Calculated properties

Crystal	Symmetry	System	Theory	Result
Cs1 Hg1 Se3 Y1	Cmcm	-	r2SCAN	maximum first-shell bond length around mercury 2.748 Å
Ge1 Hg1 Li2 O4	C2221	uniaxial strain ε = -1.5% along [010]	PBEsol	maximum first-shell bond length around mercury 2.294 Å; avg. transverse strain ε_T 0.536 %
ordered PbHgSe0.5Te1.5	Cm	uniaxial strain ε = -1.2% along [010]	PBE	maximum first-shell bond length around mercury 2.924 Å; avg. transverse strain ε_T 0.362 %
ordered Hg0.5Zn0.5S0.625Se0.375	Cm	uniaxial strain ε = +2% along [100]	PBEsol	maximum first-shell bond length around mercury 2.650 Å; avg. transverse strain ε_T -0.701 %
Hg2 Pb1 Te4 Zn1	Pmm2	-	PBEsol	maximum first-shell bond length around mercury 2.934 Å
ordered HgSe0.4Te0.6	C2	(001) in-plane biaxial strain of -3%	PBE	maximum first-shell bond length around mercury 2.866 Å; relative change in the (001) interplanar spacing 3.505 %